Compound; System; Theory; Remark; Energy change on moving the solute from a substitutional site in bulk TiN to the most stable segregation site [eV]
Al substituting for Ti at the Σ5 (210)[001] symmetric tilt grain boundary in rock-salt TiN; one solute atom per 0.80 nm²; r2SCAN; not checked against measurements; -0.04